formula  system  functional  remark  result
T-phase (P42/nmc) HfO2 (112) film with 8 layers of metal ions and vacuum on both sides  Miller indices referred to a 3.6 × 3.6 × 5.2 Å cell, 1 HF adsorbed per 36 Å² surface cell on each side  one-shot HSE06 on r2SCAN+rVV10 orbitals and geometries  not checked against measurements; it may have no barrier to the lower form; sensitive to the arrangement of H; only metastable; the k-mesh can miss a band edge  χ (bulk CBM, two-surface average) 3.10 eV
amorphous phase of In-Ga-Zn-O with 3:1:2 cation stoichiometry  O atom (bonded to 1 In, 1 Ga and 1 Zn at 1.87 to 2.09 Å), non-defective cell, melt-quench realization 1  LAK on r2SCAN geometries  such values missed their lab check; a learned potential made the glass  nuclear quadrupole coupling constant C_Q of ¹⁷O 5.83 MHz
amorphous phase of In-Ga-Zn-O with 2:1:1 cation stoichiometry  O atom (bonded to 2 In and 1 Zn; to 2 In, 1 Ga and 1 Zn without the defect; 2.59 Å from the defect) at interstitial H (charge +1; as a hydroxyl; nearest metals Ga at 2.5 Å, In at 2.7 Å, In at 3.0 Å, In at 3.3 Å and Zn at 3.5 Å)  LAK on r2SCAN geometries  such values missed their lab check; a learned potential made the glass  nuclear quadrupole coupling constant C_Q of ¹⁷O 3.71 MHz
C2H4 on Si-terminated tetragonal WSi2(112)  -  rev-vdW-DF2  -  ΔZPVE on adsorption 0.07 eV; net atoms-in-molecules (AIM) charge of the adsorbate -1.16 e; Δφ on adsorption at 1.24 nm² per adsorbate -0.27 eV; ω_max of the adsorbate (harmonic) 3006 cm-1
gaseous Ir(O)H2  name: dihydridooxoiridium  ωB97M-V without VV10//ωB97X-D3(BJ)  not checked against measurements  static electronic polarizability (α_xx + α_yy + α_zz)/3 6.41 Å3
interstitial H in amorphous InGaZnO4 of low density (5.53 g/cm³)  168-atom sample no. 3, Fermi level at the conduction band minimum, against ½H2  HSE06 (relaxed in HSE06)  a learned potential made the glass; not checked against measurements  min. E_f over sites (charge state +1) -0.86 eV; E_form at the most stable site (q = -1, hydride only for q = -1) 0.54 eV
reaction Sc(acac)3(g) + 3 [AlI3]2(g) + 6 H2(g) → Al3Sc(s) + 3 Al(acac)I2(g) + 12 HI(g)  acac: acetylacetonate  ωB97M(2) with measured sublimation enthalpies and rev-vdW-DF2's formation energy of the solid  the same calculation in ωB97M-V missed its lab check  Δ_rH(298 K) 12.20 eV
gas-phase dissociation MgEt(NH2) → MgEt + NH2  -  CCSD(T)//ωB97X-D3(BJ)  not checked against measurements  bond dissociation energy (BDE) at 0 K 3.63 eV